Simulation summary

With r²SCAN+rVV10, we obtain for single W atom on freestanding monolayer h-BN with one N vacancy (deposited from above, final relaxed position) an atoms-in-molecules (AIM) charge on W of 0.26 e, a W magnetic moment (Hirshfeld) of 2.35 Bohr magnetons, a total spin magnetic moment of 3 Bohr magnetons and a shortest W-B distance of 2.12 Å.
With r2SCAN, we obtain for W hopping between interstitial positions in Ti2CN (space group I41/amd) (alloy with an ordered atomic arrangement) a net Bader charge of the W atom in the transition state of 1.20 e, a μ(W) at the transition state of 0.0 Bohr magnetons, a relaxation volume at the saddle point of 28.2 Å^3, a d_min(W-N) at the TS of 1.90 Å, a d_min(W-C) at the TS of 2.17 Å and a d_min(W-Ti) at the TS of 2.25 Å.
Calculations on a surface W atom (bonded to 10 W, and to O of the adsorbate; 0.1 Å above the adsorbate-free surface's top heavy atom; one of 6 alike) beside intact adsorbed RuO4 on pristine W(110) (adsorption density 0.88 nm⁻²) with r²SCAN on r²SCAN+rVV10 geometries (remark: partly dissociated, with a bond stretched by over 18%; at best metastable, as a reacted form is lower) yield a ground-state q_Bader(W) of 0.24 e, a Bader atomic charge q(W) in the core-hole final state, hole charge counted of -0.31 e and a CLS_max − CLS_min for W 4f7/2 over like atoms (initial state) of 0.18 eV.
Calculations on a single interstitial W atom in a-TiN (initially placed in the largest voids and relaxed, averaged over sites) with r2SCAN (remark: a learned potential made the glass) yield a QTAIM charge of W at the equilibrium position of 0.84 e, a Bader atomic volume of W in the relaxed resting position of 15.4 Å^3, a magnetic moment on W at its relaxed site of 0.0 Bohr magnetons and a separation of the tungsten atom from its closest neighbor in the relaxed state of 2.02 Å.
With r2SCAN, we obtain for a single interstitial W atom in a-Pd78Cu6Si16 (initially placed in the largest voids and relaxed, averaged over sites) (remark: a learned potential made the glass) a Bader effective charge of W at the easiest hop's saddle, positive for electron loss of 1.15 e, a volume of the Bader basin of W at the easiest hop's saddle of 13.7 Å^3, an on-site magnetic moment of tungsten at the saddle point of the lowest-activation-energy hop of 0.0 Bohr magnetons and a closest-atom distance from W at the transition state of the lowest-barrier diffusion hop of 2.43 Å.
With r2SCAN, we obtain for an W atom occupying an Ru site in amorphous Ru72B28 (averaged over sites) (remark: a learned potential made the glass) an atoms-in-molecules (AIM) charge on W of 1.01 e, a Bader volume of W of 12.6 Å^3, a local magnetic moment of W of 0.0 Bohr magnetons and a nearest-neighbor distance of W of 2.30 Å.
Calculations on a W vacancy defect (Vac(W)) in 2H-WSe2 (2H polytype, at the measured lattice, charge 0, atom: W with 6 Se at 2.44 to 2.56 Å, 3.3 Å from the defect) with r2SCAN (remark: the ground state's spin is unsure) yield a W Bader charge q (ground state) of 1.17 e and a change in W Bader charge relative to the perfect crystal of 0.09 e.
With r2SCAN, we obtain for a single interstitial W atom in a-NbN (initially placed in the largest voids and relaxed, averaged over sites) (remark: a learned potential made the glass) a Bader effective charge of W at the easiest hop's saddle, positive for electron loss of 0.91 e, a volume of the Bader basin of W at the easiest hop's saddle of 16.2 Å^3, an on-site magnetic moment of tungsten at the saddle point of the lowest-activation-energy hop of 0.0 Bohr magnetons and a closest-atom distance from W at the transition state of the lowest-barrier diffusion hop of 1.99 Å.
Calculations on a W atom (bonded to 2 O at 2.02 to 2.20 Å and 7 W at 2.61 to 3.27 Å; in the electrode's outer plane) in a stack of W(110)–amorphous Al2O3–W(110) junction with O added at an areal density of 6.2 nm⁻² with r2SCAN (remark: one small model of the interface; the stack has a lower, rebuilt form) yield a q_Bader(W) in the ground state of 0.57 e.
With r2SCAN, we obtain for a W atom (bonded to 14 W at 2.69 to 3.19 Å; 4.4 Å into the electrode from the electrode's outer plane) in a stack of monoclinic HfO2(010) between W(110) electrodes (remark: one small model of the interface) a q_Bader(W) in the ground state of 0.01 e.
Calculations on a W atom (bonded to 6 F, and to O of the surface) of intact adsorbed WF6 on Ru(0001), with a quarter layer of O in hcp hollows (2×2) (coverage 0.99 per nm²) with r²SCAN on r²SCAN+rVV10 geometries (remark: partly dissociated, with a bond stretched by over 18%; a bond of the surface opens) yield a ground-state q_Bader(W) of 3.28 e, a Bader atomic charge q(W) in the core-hole final state, hole charge counted of 3.01 e and an adsorbate's uptake of Bader electrons in response to core ionisation (overstates the charge transfer) of 0.97.
With r2SCAN, we obtain for W diffusion by exchange with a vacancy in ZrN (space group Fm-3m) (substituting for Zr, as a complex with a vacant Zr site) a QTAIM charge of W in the ground-state configuration of 1.39 e, a μ(W) in the lowest-energy state of 0.0 Bohr magnetons, a relaxation volume in the lowest-energy state of -7.5 Å^3 and a nearest tungsten-nitrogen separation in the lowest-energy state of 2.24 Å.